Computed values

1. elemental silicon, arsenic–vacancy pair (E center) (AsSi–VSi), charge 0, spin 1/2, about Cs symmetry, nucleus: Si with 4 Si at 2.36 Å, 5.92 Å from the atom with the most spin, mean of 2 alike: r2SCAN on HSE06 geometries net spin on the atom (in its Voronoi cell) 0.016 electrons
2. 3C-carborundum, oxygen-on-carbon substitution next to a silicon-site vacancy (OC–VSi), 3C polytype, charge 0, spin 1, about C3v symmetry, nucleus: Si with 4 C at 1.83 to 1.91 Å, 1.83 Å from the atom with the most spin, mean of 6 alike: r2SCAN on HSE06 geometries net spin on the atom (in its Voronoi cell) 0.007 electrons
3. beta-Si3N4 [P63/m], O on N's site, charge -2, spin 1/2, on the N site with 3 Si at a mean 1.74 Å, about C1 symmetry, nucleus: Si with 4 N at 1.71 to 1.74 Å, 5.1 Å from the atom with the most spin: r2SCAN on HSE06 geometries (remark: this charge is never the stable one) net spin on the atom (in its Voronoi cell) 0.007 electrons
4. monoclinic hafnium(IV) oxide, sodium-on-hafnium substitution (NaHf), charge -2, spin 1/2, about C1 symmetry, nucleus: Hf with 7 O at 1.94 to 2.28 Å, 2.1 Å from the atom with the most spin: HSE06 (remark: this charge is never the stable one) net spin on the atom (in its Voronoi cell) -0.011 electrons, net s spin on the atom (in its PAW sphere) -0.001 electrons, net d spin on the atom (in its PAW sphere) -0.011 electrons
5. indium gallium zinc oxide [P2/m, monoclinic], fluorine-on-oxygen substitution next to the fluorine interstitial (F_O–Fᵢ), Ga and Zn ordered in rows, charge +2, spin 1, on the O site with 2 Ga and 2 Zn at a mean 1.99 Å, about C1 symmetry, nucleus: F with 1 Ga at 1.89 Å and 2 Zn at 2.00 to 2.03 Å, part of the defect, 4.51 Å from the atom with the most spin: PBEsol on HSE06 geometries (remark: the defect's images may have set the spin's place) net spin on the atom (in its Voronoi cell) 0.021 electrons
6. α-quartz SiO2 [P3221], interstitial Pt, charge +1, spin 1/2, about C2 symmetry, nucleus: Si with 4 O at 1.59 to 1.68 Å, 2.92 Å from the atom with the most spin, mean of 2 alike: r2SCAN on HSE06 geometries net spin on the atom (in its Voronoi cell) 0.001 electrons
7. HfSiO4 [I41/amd], Al on Si's site, charge 0, spin 1/2, about Cs symmetry, nucleus: Al with 4 O at 1.70 to 1.82 Å, part of the defect, 1.82 Å from the atom with the most spin: DD-PBE0 on HSE06 geometries (remark: a lower, rearranged state exists) net spin on the atom (in its Voronoi cell) -0.005 electrons
8. HfZrO4 [Pc], interstitial H next to interstitial H, polar orthorhombic phase, Hf and Zr in alternate (001) planes, charge -1, spin 1/2, about C1 symmetry, nucleus: Zr with 1 H at 2.10 Å and 7 O at 2.10 to 2.37 Å, with the most spin: DD-PBE0 on HSE06 geometries (remark: this charge is never the stable one) net spin on the atom (in its Voronoi cell) 0.225 electrons